Calculated properties

r2SCAN+rVV10 run on V/N co-doped o-HfO2 (nonpolar Pbcn, V on 12.5% of cation sites, N on 6.25% of anion sites), fully relaxed, single Hf28V4O60N4 SQS finished: effective coordination number around V = 4.1, mean bond length of vanadium atoms = 1.823 Å, effective coordination number around Hf = 5.8, mean bond length of hafnium atoms = 2.078 Å, effective coordination number around O = 2.8, mean bond length of oxygen atoms = 2.058 Å
r2SCAN+rVV10 run on P21/c-phase ZrO2 doped with vanadium (12.5% of cation sites), charge-balanced by cation vacancies (3.12% of cation sites), fully relaxed, single Zr27V4O64 SQS finished: effective coordination number around V = 4.1, mean bond length of vanadium atoms = 1.773 Å, effective coordination number around Zr = 6.5, mean bond length of zirconium atoms = 2.130 Å, effective coordination number around O = 2.9, mean bond length of oxygen atoms = 2.055 Å
r2SCAN+rVV10 run on tetragonal (P42/nmc) Hf0.5Zr0.5O2 with Ga on 9.38% of the cation sites and V on 9.38% of the cation sites, stress-free, one quasi-random Hf13Zr13Ga3V3O64 cell (remark: the tetragonal cell is distorted, and is tetragonal only on average) finished: effective coordination number around V = 4.5, mean bond length of vanadium atoms = 1.796 Å, effective coordination number around O = 2.8, mean bond length of oxygen atoms = 2.045 Å